{"formula": "MgAlInTiN₄", "sg": "P3m1, trigonal", "xc": "GGA-PBEsol", "bulk modulus [GPa]": 168}
{"formula": "Mg₄ZnO₅", "sg": "I4/m, tetragonal", "xc": "rigid-ion Morse (force field)", "bulk modulus [GPa]": 172}
{"formula": "Sr₂Ca₂Al₆O₁₃", "sg": "Fmm2, orthorhombic", "xc": "rigid-ion Morse (force field)", "bulk modulus [GPa]": 87}
{"formula": "InGaAlAs3", "sg": "P3m1", "xc": "GGA-PBEsol", "bulk modulus [GPa]": 64}
{"formula": "Mo₃Ge₂Si₄", "sg": "C2/m, monoclinic", "xc": "PET-OMat-S (machine-learned potential)", "bulk modulus [GPa]": 184}
{"formula": "B2 AlRu", "sg": "Pm3̄m, cubic", "xc": "PET-MAD-S 1.6 (machine-learned potential)", "bulk modulus [GPa]": 200, "measured": "bulk modulus = 208 GPa"}
{"formula": "Al3Co", "sg": "Pm-3m", "xc": "GGA-PBEsol", "bulk modulus [GPa]": 136}
{"formula": "WAlBi", "sg": "I4mm, tetragonal", "xc": "PET-MAD-S 1.6 (machine-learned potential)", "bulk modulus [GPa]": 120}
{"formula": "Ta₂WMo₂", "sg": "Fmmm, orthorhombic", "xc": "PET-OMAD-S (machine-learned potential)", "bulk modulus [GPa]": 229}
{"formula": "Ti₂HfCN₂", "sg": "Immm, orthorhombic", "xc": "PET-MAD-S 1.6 (machine-learned potential)", "bulk modulus [GPa]": 245}
{"formula": "HfSnGe₂Si₄O₁₆", "sg": "C2, monoclinic", "xc": "GGA-PBE", "bulk modulus [GPa]": 13}
{"formula": "Ga₄AsP₃", "sg": "P4̄3m, cubic", "xc": "GGA-PBE", "bulk modulus [GPa]": 72}